Relaxed structures from a DFT study of anatase TiO2 with 1 Bi for Ti and 1 Ta for Ti in 16 formula units; lowest arrangement found, stress-free

They can include metastable forms, forms that only their symmetry keeps from distorting, and reference structures, such as a clean host or a free molecule. Many lattices were held, and may come from another functional. Learned potentials proposed many of the starting structures, and made any amorphous part.

A crystal, started in the anatase structure (1 Bi, 32 O, 1 Ta and 14 Ti atoms), loosely relaxed in PBEsol with the lattice free:
48
Lattice="7.573 0.0001 0.0237 0.0002 7.6044 -0.0084 0.0286 -0.0103 9.9517" pbc="T T T"
Ti 0.003 7.592 0.01
Ti 0.016 3.805 0.154
O 0.01 1.866 0.54
O 0.009 5.728 0.526
O 3.781 1.68 0.663
O 3.783 5.926 0.655
O 0.023 3.794 2.069
O 0.007 7.6 2.068
O 3.798 3.807 2.295
Ti 0.008 1.858 2.523
Ti 0.008 5.726 2.541
O 3.81 7.586 2.472
Ti 3.798 5.775 2.646
Ta 3.796 1.908 2.658
O 1.861 1.892 3.01
O 5.729 1.902 3.017
O 1.88 5.692 2.986
O 5.711 5.681 2.998
O 7.575 1.862 4.592
O 3.792 5.724 4.607
O 7.577 5.702 4.561
O 3.791 1.846 4.651
Ti 1.875 5.683 4.966
Ti 5.675 5.671 4.988
Ti 1.84 1.846 5.064
Ti 5.712 1.852 5.084
O 1.942 3.785 5.319
O 5.662 3.784 5.328
O 1.862 7.579 5.412
O 5.711 7.578 5.433
O 1.924 1.846 6.974
O 5.712 1.85 6.993
O 1.929 5.723 6.958
O 5.709 5.717 6.978
O 0.056 3.783 7.26
Ti 1.992 3.807 7.277
Ti 5.903 3.801 7.297
Ti 1.891 7.566 7.429
Ti 5.744 7.56 7.436
O 3.808 3.794 7.625
O 0.03 7.577 7.908
O 3.818 7.57 7.925
O 1.645 3.794 9.222
O 6.008 3.79 9.276
O 1.896 7.593 9.451
O 5.735 7.593 9.471
Ti 3.82 7.572 9.839
Bi 3.826 3.818 9.864

A crystal, started in the anatase structure (1 Bi, 32 O, 1 Ta and 14 Ti atoms), loosely relaxed in PBEsol with the lattice free:
48
Lattice="7.627 -0.0022 0.0153 -0.0022 7.5631 -0.0202 0.019 -0.0265 9.906" pbc="T T T"
Ti 3.709 0.007 0.114
Ti 7.497 0.001 0.116
Ti 3.813 3.787 0.125
Ti 7.617 3.783 0.129
O 3.848 1.909 0.501
O 7.58 1.904 0.503
O 3.811 5.65 0.483
O 7.625 5.651 0.484
O 0.013 3.785 2.047
O 3.911 0.004 2.102
O 7.532 0.001 2.105
O 3.823 3.785 2.061
Ti 0.012 1.889 2.472
Ti 3.857 1.889 2.482
Ti 0.027 5.707 2.463
Ti 3.844 5.707 2.473
O 1.915 1.807 2.78
O 1.916 5.732 2.765
O 5.732 1.938 2.916
O 5.732 5.643 2.907
O 3.86 1.848 4.447
O 3.853 5.661 4.438
O 7.606 5.659 4.443
O 7.599 1.847 4.453
Ti 1.914 1.787 4.735
O 1.914 3.723 4.684
Ti 1.916 5.45 4.726
Ti 5.728 1.837 4.884
Ti 5.729 5.686 4.854
O 1.91 7.54 5.071
O 5.728 3.773 5.422
O 5.723 7.54 5.414
O 1.923 2.143 6.69
O 1.919 5.31 6.712
O 5.732 1.879 6.959
O 5.738 5.666 6.987
Bi 1.923 7.512 7.313
Ti 5.737 -0.019 7.514
Ta 5.735 3.764 7.458
Ti 1.922 3.724 7.586
O 3.844 3.75 7.964
O 7.627 3.744 7.969
O 3.987 0.083 8.094
O 7.488 0.09 8.069
O 1.921 3.725 9.514
O 5.735 3.765 9.51
O 5.735 7.452 9.626
O 1.925 7.522 9.719

A crystal, started in the anatase structure (1 Bi, 32 O, 1 Ta and 14 Ti atoms), relaxed in PBEsol with the lattice free:
48
Lattice="7.559 0.0024 0.0114 0.0025 7.6181 -0.0115 0.0126 -0.0141 9.9155" pbc="T T T"
O 0.05 1.896 0.134
O 0.154 5.708 0.25
O 3.822 1.899 0.369
O 3.789 5.708 0.373
O 7.42 3.948 1.788
O 7.413 7.468 1.807
O 3.77 3.822 1.912
O 3.774 7.594 1.907
Ti 3.783 1.899 2.294
Ti 0.048 5.707 2.299
Ti 3.756 5.706 2.35
Bi 7.556 1.901 2.563
O 1.896 5.71 2.862
O 5.644 5.704 2.898
O 2.201 1.897 3.204
O 5.372 1.899 3.178
O 0.015 5.697 4.416
O 3.76 5.703 4.442
O 0.013 1.89 4.792
Ta 5.671 5.703 4.929
Ti 1.888 5.703 4.961
Ti 1.824 1.894 5.143
O 3.769 1.892 5.21
Ti 5.487 1.894 5.152
O 1.875 3.841 5.432
O 5.69 3.824 5.438
O 1.877 7.566 5.428
O 5.693 7.583 5.435
O 1.981 5.706 6.956
O 5.659 5.705 6.972
O 1.844 1.893 7.095
O 5.77 1.894 7.128
Ti 1.941 3.833 7.404
Ti 1.946 7.604 7.4
Ti 5.724 0.009 7.482
Ti 5.725 3.809 7.476
O 3.814 -0.01 7.846
O 3.814 3.8 7.836
O 0.04 3.894 7.797
O 0.043 7.492 7.796
O 1.949 -0.011 9.411
O 1.952 3.788 9.401
O 5.688 3.831 9.403
O 5.692 7.556 9.402
Ti 0.045 3.694 9.777
Ti 3.795 3.804 9.832
Ti 0.049 7.501 9.773
Ti 3.798 7.578 9.83

A crystal, started in the anatase structure (1 Bi, 32 O, 1 Ta and 14 Ti atoms), relaxed in r2SCAN+rVV10 with the lattice free:
48
Lattice="7.5658 0.0021 0.0191 0.0021 7.6245 -0.0121 0.0227 -0.015 9.8926" pbc="T T T"
O 0.03 1.897 0.119
O 0.148 5.712 0.246
O 3.826 1.899 0.372
O 3.778 5.712 0.371
O 7.429 3.946 1.799
O 7.419 7.475 1.816
O 3.783 3.824 1.918
O 3.788 7.6 1.912
Ti 3.8 1.9 2.299
Ti 0.049 5.709 2.287
Ti 3.762 5.711 2.349
Bi 0.01 1.897 2.547
O 1.9 5.714 2.851
O 5.654 5.707 2.893
O 2.214 1.897 3.196
O 5.397 1.901 3.171
O 0.018 5.701 4.414
O 3.768 5.707 4.44
O 0.024 1.891 4.786
Ta 5.681 5.707 4.921
Ti 1.894 5.708 4.95
Ti 1.837 1.895 5.131
Ti 5.503 1.896 5.143
O 3.784 1.893 5.203
O 1.885 3.842 5.417
O 5.703 3.828 5.425
O 1.886 7.573 5.412
O 5.705 7.588 5.421
O 1.995 5.71 6.946
O 5.662 5.709 6.963
O 1.846 1.894 7.085
O 5.788 1.895 7.12
Ti 1.95 3.835 7.39
Ti 1.954 7.611 7.385
Ti 5.736 0.008 7.468
Ti 5.737 3.813 7.462
O 3.824 -0.003 7.828
O 3.824 3.795 7.819
O 0.046 3.903 7.775
O 0.048 7.492 7.773
O 1.956 -0.008 9.398
O 1.958 3.784 9.388
O 5.698 3.841 9.39
O 5.702 7.553 9.388
Ti 0.047 3.702 9.755
Ti 3.803 3.804 9.814
Ti 0.051 7.515 9.751
Ti 3.806 7.583 9.812

A crystal, started in the anatase structure (1 Bi, 32 O, 1 Ta and 14 Ti atoms), relaxed in LDA with the lattice free:
48
Lattice="7.5001 0.0013 0.0115 0.0013 7.5448 -0.0048 0.0127 -0.0053 9.8414" pbc="T T T"
O 0.06 1.876 0.136
O 0.193 5.651 0.266
O 3.805 1.88 0.366
O 3.755 5.653 0.371
O 7.299 3.904 1.784
O 7.293 7.398 1.79
O 3.74 3.783 1.904
O 3.743 7.523 1.902
Ti 3.763 1.881 2.283
Ti 0.042 5.651 2.272
Ti 3.726 5.652 2.337
Bi 0.004 1.878 2.535
O 1.873 5.654 2.84
O 5.593 5.649 2.875
O 2.191 1.879 3.188
O 5.343 1.881 3.16
O 0.014 5.648 4.38
O 3.723 5.651 4.406
O 0.009 1.877 4.759
Ti 1.868 5.651 4.92
Ta 5.625 5.65 4.89
Ti 1.824 1.879 5.107
Ti 5.465 1.879 5.115
O 3.743 1.877 5.174
O 1.857 3.806 5.393
O 5.652 3.787 5.406
O 1.857 7.495 5.391
O 5.654 7.515 5.404
O 1.973 5.652 6.909
O 5.605 5.652 6.928
O 1.829 1.878 7.049
O 5.734 1.879 7.081
Ti 5.676 -0.001 7.426
Ti 1.923 3.789 7.356
Ti 5.676 3.768 7.424
Ti 1.926 7.522 7.353
O 0.041 3.876 7.746
O 0.042 7.416 7.745
O 3.786 -0.003 7.785
O 3.787 3.76 7.782
O 1.936 0.003 9.341
O 1.937 3.75 9.338
O 5.647 3.811 9.341
O 5.649 7.482 9.34
Ti 0.044 3.722 9.71
Ti 0.046 7.496 9.707
Ti 3.768 3.776 9.762
Ti 3.77 7.517 9.761
